1. ordered GeS0.5Se1.5, sheet: DFT (LDA) density of states within about 0.2 eV of the Fermi level 0.278 states/eV per atom
2. AuAlSiSe4 (I-4, No. 82): SCAN hole mass (harmonic mean over directions) 1.069 m_e
3. LiFeS2 (I-42d, No. 122): PET-OMat-S (machine-learned potential) shear modulus (Hill average) 11.99 GPa, Young's modulus (Hill average) 33.14 GPa, elastic constant C11 58.47 GPa, elastic constant C12 39.71 GPa, elastic constant C13 40.79 GPa, elastic constant C33 60.69 GPa
4. Ni8PdAuSn2 (P-1, No. 2), at 7.5 GPa: WC density of states within about 0.4 eV of the Fermi level 1.257 states/eV per atom